{"formula": "Ni3PtCo3Mn", "sg": "P-4m2", "xc": "GGA-PBEsol", "DOS near E_F (about ±0.2 eV) [states/eV per atom]": 1.487, "degree of spin polarisation around E_F [%]": -19.80, "highest spin moment of any atom [μB]": 2.536}
{"formula": "Li6CS", "sg": "P-6m2", "xc": "GGA-PBE", "DOS near E_F (about ±0.2 eV) [states/eV per atom]": 0.104}
{"formula": "hcp thulium", "sg": "P6_3/mmc", "case": "biaxial ε_∥ = -1.5%, (0001) plane", "xc": "GGA-PBE", "remark": "doubtful: the result may have an error that comes from the set-up or the analysis", "DOS near E_F (about ±0.2 eV) [states/eV per atom]": 10.48, "mean Fermi speed [10⁵ m/s]": 0.364, "degree of spin polarisation around E_F [%]": -92.78}
{"formula": "Ti3ZrSi4", "sg": "Pm", "xc": "RPBE", "DOS near E_F (about ±0.2 eV) [states/eV per atom]": 0.330}
{"formula": "CoAu2Ag", "sg": "C2/m", "case": "+0.8% uniaxial strain along [100]", "xc": "GGA-PBEsol", "DOS near E_F (about ±0.2 eV) [states/eV per atom]": 1.021, "mean Fermi speed [10⁵ m/s]": 2.765, "degree of spin polarisation around E_F [%]": -70.49, "highest spin moment of any atom [μB]": 1.749, "E(ε) − E(0) [meV per atom]": 0.338, "uniaxial normal stress (compression negative) [GPa]": 0.861}
{"formula": "CrNi3", "sg": "I4/mmm", "xc": "PW91", "remark": "not the ground state", "DOS near E_F (about ±0.2 eV) [states/eV per atom]": 0.934, "mean Fermi speed [10⁵ m/s]": 2.514, "degree of spin polarisation around E_F [%]": 36.90, "highest spin moment of any atom [μB]": 1.276}
{"formula": "Sc6CoTe2", "sg": "P-62m", "case": "-1.5% uniaxial strain along [0001], other dimensions held", "xc": "GGA-PBE", "DOS near E_F (about ±0.2 eV) [states/eV per atom]": 1.221}
{"formula": "AlCoAg2", "sg": "P3m1", "case": "P = 2.5 GPa", "xc": "rev-vdW-DF2", "DOS near E_F (about ±0.2 eV) [states/eV per atom]": 0.667, "degree of spin polarisation around E_F [%]": -31.56, "highest spin moment of any atom [μB]": 1.031}
{"formula": "Ni2YSi2", "sg": "I4/mmm", "xc": "vdW-DF-cx", "DOS near E_F (about ±0.2 eV) [states/eV per atom]": 0.610}
{"formula": "NiAs-type ScTe", "sg": "P63/mmc", "xc": "PW91", "DOS near E_F (about ±0.2 eV) [states/eV per atom]": 0.839, "mean Fermi speed [10⁵ m/s]": 2.887}
{"formula": "TiWSe2Te2", "sg": "P-6m2", "case": "biaxial ε_∥ = +0.5%, (0001) plane", "xc": "rev-vdW-DF2", "remark": "doubtful: the average over energy may be far from the value at the Fermi level itself, and can even change the other way", "DOS near E_F (about ±0.2 eV) [states/eV per atom]": 0.522}
{"formula": "NbRuP2", "sg": "P3m1", "case": "P = 6 GPa", "xc": "GGA-PBE", "DOS near E_F (about ±0.2 eV) [states/eV per atom]": 0.836, "mean Fermi speed [10⁵ m/s]": 3.535}
{"formula": "InBAs2", "sg": "P-4m2", "case": "biaxial ε_∥ = +4.5%, (001) plane", "xc": "r²SCAN", "DOS near E_F (about ±0.2 eV) [states/eV per atom]": 0.019, "E(ε) − E(0) [meV per atom]": 32.44, "mean biaxial stress (tension positive) [GPa]": 5.315}
{"formula": "BaPtSi3", "sg": "I4mm", "case": "-1.5% uniaxial strain along [001]", "xc": "r²SCAN", "DOS near E_F (about ±0.2 eV) [states/eV per atom]": 0.336, "E(ε) − E(0) [meV per atom]": 2.054, "uniaxial normal stress (compression negative) [GPa]": -2.014}
{"formula": "Hg3SeTe2", "sg": "C222", "xc": "DFT-LDA", "DOS near E_F (about ±0.2 eV) [states/eV per atom]": 0.033}
{"formula": "Ni2GeSi", "sg": "Pmn2_1", "case": "biaxial ε_∥ = +2%, (010) plane", "xc": "GGA-PBE", "DOS near E_F (about ±0.2 eV) [states/eV per atom]": 0.334, "E(ε) − E(0) [meV per atom]": 7.068, "mean biaxial stress (tension positive) [GPa]": 4.169}